First-principles data

According to DFT (LDA), a neutral He interstitial defect (Heᵢ) in orthorhombic Mg₂Pt₅Sb (Pbam) (32-site supercell, all Δμ = 0 relative to the elemental phases) (remark: doubtful: it includes the strain energy of another functional's geometry) has a defect formation energy of 2.81 eV.
At the DFT-HSE06 level, TiNbCo6 (P-6m2) shows an electronic density of states near the Fermi level (within about 0.4 eV) of 0.549 states/eV per atom.
According to SevenNet-0 (machine-learned potential), NaLiInGaS4 (I-4) has a K_0 of 35 GPa.
According to DFT-HSE06, a S-for-N substitution (S_N) (site 4 of 7) in monoclinic Sc₄Al₃N₇ (Cm) (1 of 21 replaced) has a theoretical largest energy gap near the Fermi level of 1.494 eV and a theoretical E_LUMO − E_HOMO of 0.000 eV.
According to r2SCAN+D3(BJ), the (110) surface of tetragonal Ti₃CuZn₂ (P4/mmm) (slab thickness = 3.9 Å) has a γ_surf of 2.19 J m⁻².
At the DFT-PBEsol level, rhombohedral Sn₂Si₇C (R3m) shows a ΔE_f of 0.23 eV/atom.
According to DFT-PBEsol, the (110) surface of CaCuAs (I41md) (7.2 Å film) has an electron affinity χ of 3.67 eV.
According to DFT-HSE06, the (100) surface of tetragonal FeRhNi₂ (I4/mmm) (slab thickness = 8.9 Å) (remark: doubtful: it includes the strain energy of another functional's geometry) has a γ_surf of 2.17 J m⁻².